CuScO (space group R3, #146) was studied in r2SCAN, where its formation enthalpy equals -2.13 eV per atom.